Crystal  Symmetry  Case  Method  Remark  Result
Ni substituting for Si at the (114)[1-10] symmetric tilt grain boundary in C11b WSi2  -  one solute atom per 0.82 nm²  r2SCAN meta-GGA  not checked against measurements; the fracture surfaces are metastable  solute-induced change in the work of separation per solute atom in the Rice-Wang model, lowest-energy site on either fracture surface (negative = embrittling) 1.38 eV; ΔW_sep (solute at its lowest-energy fracture-surface site) 0.27 J/m2; surface segregation energy from a substitutional site in bulk WSi2, solute at its most stable site on either fracture surface (negative if bound) -0.59 eV
*PF3 → *PF2 + *F on NiAl(100) (Al-terminated)  -  -  harmonic transition-state theory on rev-vdW-DF2  this method missed its lab check on barriers; further bonds break past the saddle  log10 of the forward rate constant in s⁻¹ at 200 °C 12.5; log10 of the forward rate constant in s⁻¹ at 300 °C 12.6; log10 of the forward rate constant in s⁻¹ at 400 °C 12.7; log10 of the reaction probability per gas-surface collision at 300 °C 0.0
SiCl4 on Si-terminated CoSi2(111) with a preadsorbed PF3 density of 1.8 × 10¹⁴ cm⁻²  -  1.12 nm² cell  r2SCAN+rVV10//rev-vdW-DF2  the same calculation in rev-vdW-DF2 missed its lab check on clean surfaces  adsorption energy (negative values indicate binding) -0.51 eV; ΔΔE_ads vs. clean surface (positive = weaker binding) -0.09 eV
alpha-Al2O3  R-3c  Be on Al's site, charge +2, spin 3/2, about C3 symmetry, nucleus: O with 4 Al at 1.87 to 2.03 Å, 2.47 Å from the atom with the most spin, mean of 3 alike  DD-PBE0 on HSE06 geometries  -  Fermi contact hyperfine coupling a_iso of ¹⁷O -7.10 MHz; uniaxial hyperfine constant b of the oxygen-17 nucleus (A∥ = a + 2b) -7.16 MHz; ¹⁷O quadrupole coupling constant -0.94 MHz; net spin within the atom's Voronoi cell 0.120 electrons
ordered Hf0.5Zr0.5O2  Pc, No. 7  gold on the hafnium site (Au_Hf), net spin 1 μB at charge -2 and 0 μB at charge -3  HSE06 hybrid DFT  it has rearranged away from the named sites; such values missed their lab check  E_rel (q = -2, from the q = -3 geometry) 1.70 eV; E_rel (q = -3, from the q = -2 geometry) 1.43 eV
amorphous oxide with a metal composition of In:Ga:Zn = 3:1:2  -  O atom (bonded to 3 In and 1 Zn; 2.69 Å from the defect) at interstitial H (charge -1; as a hydroxyl; nearest metals Ga at 2.3 Å, Zn at 2.6 Å, In at 2.7 Å, Ga at 2.8 Å and In at 2.8 Å)  r2SCAN meta-GGA  not checked against measurements; a learned potential made the glass; it may ionize in a larger cell; metals trap two of the electrons, and in HSE06 such forms are almost never as stable as charge +1; without the cell's charged background, about 0.2 eV higher per unit of positive charge; with the core hole its sign may differ  initial-state O 1s core-level binding energy shift relative to the O average in the defect-free film 0.20 eV; initial-state chemical shift of the O 1s XPS binding energy from the same atom's defect-free value -0.01 eV
the second intermediate in the aqueous cleavage of the Si-Si bond of SiH(SiH3)2-SiH3 (a cluster model of silicon) by OH⁻  -  1 further explicit water, etchant at 1 mol/L, associative path; at this point: with the bond broken and a new group on the center  ωB97M-V/SMD//B3LYP-D4  -  WBI(Si–Si_leaving) 0.03; IAO atomic charge at the Si centre 0.67 e; IAO atomic charge on the departing Si atom -0.24 e; Si-O Wiberg bond order (new bond) 0.76
YF3 (010)  -  ligand transfer F* + HCl → Cl* + HF, which hands Cl to a top Y atom (originally bonded to 8 F), 1.66 nm² cell  RPBE//r2SCAN+rVV10  r2SCAN+rVV10 missed its lab check on barriers; a lower path may exist  activation energy E_a, referenced to the adsorbed state 0.52 eV; transition-state energy relative to the separated reactants 0.56 eV; energy barrier of the back reaction from the adsorbed products 0.26 eV